PBE+U linear response, mean field predicts that RbFePdF6 [F-43m] (transition: Curie) has a mean-field Curie temperature from linear-response theory of 678 K.
r2SCAN linear response, mean field predicts that Co₈N [#225] (transition: Curie) has a mean-field Curie temperature from linear-response theory of 1932 K.
r2SCAN linear response, mean field predicts that CsFeO2 [P63mc] (transition: Curie) has a mean-field Curie temperature from linear-response theory of 1661 K.
PBE linear response, mean field predicts that Mn₂Ni₆H [#225] (transition: Curie) has a mean-field Curie temperature from linear-response theory of 982 K.
r2SCAN linear response, mean field gives rhombohedral Y₂Fe₁₇ (transition: Curie) a mean-field Curie temperature from linear-response theory of 2107 K.
PBE linear response, mean field gives ScHfFe4 [F-43m] (transition: Curie) a mean-field Curie temperature from linear-response theory of 1165 K.
r2SCAN linear response, mean field gives MnPtSb [F-43m] (transition: Curie) a mean-field Curie temperature from linear-response theory of 867 K.
PBE linear response, mean field predicts that V₃O₅(OH) [#8] (transition: Curie) has a mean-field Curie temperature from linear-response theory of 1006 K.
PBE+U linear response, mean field predicts that La₂CuRhO₆ [#148] (transition: Curie) has a mean-field Curie temperature from linear-response theory of 359 K.
r2SCAN linear response, mean field gives Fe₇Pt [#229] (transition: Curie) a mean-field Curie temperature from linear-response theory of 2320 K.
PBE linear response, mean field gives MnCo₄Al [#65] (transition: Curie) a mean-field Curie temperature from linear-response theory of 1608 K.
PBE linear response, mean field predicts that MnAgAu [Pnma] (transition: Curie) has a mean-field Curie temperature from linear-response theory of 669 K.
PBE linear response, mean field predicts that Mn₃Fe₃Si₂P [#189] (transition: Curie) has a mean-field Curie temperature from linear-response theory of 1414 K.
r2SCAN linear response predicts that LiCo₃Rh₄ [#123] (transition: Curie) has a mean-field Curie temperature from linear-response theory of 1245 K, a Weiss constant θ from linear-response Jij of 1242 K and a linear-response magnon bandwidth W of 207 meV.
PBE linear response, mean field predicts that MgMnHg₂ [#225] (transition: Curie) has a mean-field Curie temperature from linear-response theory of 445 K.
PBE linear response, mean field gives NbMn2Co4Si [P4/mmm] (transition: Curie) a mean-field Curie temperature from linear-response theory of 1264 K.
r2SCAN linear response predicts that CoNi₅ [#189] (transition: Curie) has a mean-field Curie temperature from linear-response theory of 1566 K and a Weiss constant θ from linear-response Jij of 1566 K.
r2SCAN linear response, mean field predicts that Sr₂CrOsO₆ [#87] (transition: Curie) has a mean-field Curie temperature from linear-response theory of 794 K.
r2SCAN linear response predicts that B2 FeCo (transition: Curie) has a mean-field Curie temperature from linear-response theory of 3075 K, a Weiss constant θ from linear-response Jij of 2700 K and a linear-response magnon bandwidth W of 1461 meV.
r2SCAN linear response, mean field gives ordered W₀.₅Mo₀.₅Cl₃ [#146] (transition: Curie) a mean-field Curie temperature from linear-response theory of 470 K.
PBE linear response, mean field gives Mn₂Ni₄InSn [#166] (transition: Curie) a mean-field Curie temperature from linear-response theory of 472 K.
r2SCAN linear response, mean field gives LiZnMn2S4 [Pc] (transition: Curie) a mean-field Curie temperature from linear-response theory of 154 K.